compound	space group	case	functional	remark	result
orthorhombic MnFe2Ge3	No. 65	substitutional In on the Ge site (site 2 of 2), 1-in-18 replacement	r²SCAN	-	substitutional energy 0.36 eV
orthorhombic Fe3RuCo2Ni2	No. 42	-	RPA@PBEsol	doubtful: it includes the strain energy of another functional's geometry	mixing energy relative to Ru2CoNi and Fe2CoNi in the Pmmm structure 30.74 meV per atom
hexagonal Ti3VC2	No. 194	neutral interstitial N atom, 48-atom cell, chemical potentials of the pure elements	r²SCAN	doubtful: the cells may differ in a second way, such as a distortion that only some of them made, so their differences needn't come from the stated change	defect formation energy -4.40 eV
monoclinic Ti8Co3Ni	No. 12	-	MACE-MPA-0 (machine-learned potential)	-	bulk elastic modulus 151 GPa